Computed values

crystal, symmetry, method, result
TiAl3-type TaGa3, -, r²SCAN, "spin polarization of the current (negative for minority spin) 0.00 %; lowest intraband plasma frequency over all polarization directions 2.36 eV; plasma frequency maximized over polarization directions 2.41 eV; ρλ figure of merit 44.8 10⁻¹⁶ Ω m²; resistivity × electron MFP, best axis 38.8 10⁻¹⁶ Ω m²; worst-axis ρλ product 48.5 10⁻¹⁶ Ω m²"
BaRh, "Cmcm, No. 63", r2SCAN+rVV10, "spin polarization of the current (negative for minority spin) 0.00 %; Fermi velocity (RMS average) 4.19 10⁵ m/s; lowest intraband plasma frequency over all polarization directions 1.97 eV; ρλ figure of merit 23.6 10⁻¹⁶ Ω m²; resistivity × electron MFP, best axis 12.5 10⁻¹⁶ Ω m²; worst-axis ρλ product 46.3 10⁻¹⁶ Ω m²"
Mg4Hg3Ga, "P4/mmm, No. 123", r2SCAN+rVV10, "spin polarization of the current (negative for minority spin) 0.00 %; Fermi velocity (RMS average) 14.31 10⁵ m/s; lowest intraband plasma frequency over all polarization directions 8.94 eV; ρλ figure of merit 8.7 10⁻¹⁶ Ω m²; resistivity × electron MFP, best axis 8.5 10⁻¹⁶ Ω m²; worst-axis ρλ product 9.2 10⁻¹⁶ Ω m²"
Sc3SnB, Pm-3m, r²SCAN, "spin polarization of the current (negative for minority spin) 0.00 %; lowest intraband plasma frequency over all polarization directions 1.53 eV; plasma frequency maximized over polarization directions 1.53 eV; ρλ figure of merit 60.3 10⁻¹⁶ Ω m²; resistivity × electron MFP, best axis 60.3 10⁻¹⁶ Ω m²; worst-axis ρλ product 60.3 10⁻¹⁶ Ω m²"